vanadium disulfide (VS₂) [Pa3̄] was studied in rev-vdW-DF2, where its polycrystalline shear wave velocity equals 4.087 km s⁻¹ and its θ_D from the mean sound velocity equals 528.8 K.
Pb₂BiTaO₆ [C2/m] was studied in DFT (PBEsol), where its ⟨d⟩ from the Pb site to its 5 NNs equals 2.551 Å.
Within SevenNet-0 (machine-learned potential), YAu₂Ga₂ [P4/nmm] is found to have a C44 of 9.92 GPa and a Voigt-Reuss-Hill Poisson ratio ν_VRH of 0.464.
CaMgMnGa₂ [P4/mmm] was studied in PBEsol+SOC, where its electronic DOS in a window of about ±0.2 eV centered on the Fermi energy equals 0.469 states/eV per atom, its maximum local spin moment equals 0.773 μ_B and its maximum absolute local orbital moment equals 0.006 μ_B.